## ScAl<sub>2</sub>P<sub>3</sub> (P-6m2)
PBEsol results
mean density of states in a window of roughly ±0.4 eV centred on E<sub>F</sub>: 0.249 states/eV per atom